First-principles data

compound  system  method  remark  result
amorphous Ga-Zn oxide (Ga:Zn = 1:2)  Zn atom (with a share of the trapped electrons; neighbours O at 1.99, 2.03 and 2.10 Å; nearest metal Zn at 2.64 Å; 2.45 Å from the defect) at interstitial H (charge -1; as a hydroxyl; nearest metals Zn at 2.4 Å, Zn at 2.6 Å, Zn at 2.6 Å, Zn at 2.6 Å and Zn at 2.7 Å)  LAK on r2SCAN geometries  such values missed their lab check; a learned potential made the glass; metals trap two of the electrons, and in HSE06 such forms are almost never as stable as charge +1; includes a lasting rearrangement of the glass  nuclear quadrupole coupling constant C_Q of ⁶⁷Zn 17.1 MHz; electric-field-gradient (EFG) asymmetry η 0.09
amorphous Ga-Zn oxide (Ga:Zn = 1:5)  Zn atom (bonded to 4 O; 2.53 Å from the defect) at an O vacancy (charge +2; the missing O was bonded to 4 Zn; nearest metals Zn at 1.6 Å, Zn at 1.9 Å, Zn at 2.2 Å, Zn at 2.5 Å and Zn at 3.1 Å)  LAK on r2SCAN geometries  such values missed their lab check; a learned potential made the glass; includes a lasting rearrangement of the glass  nuclear quadrupole coupling constant C_Q of ⁶⁷Zn 22.1 MHz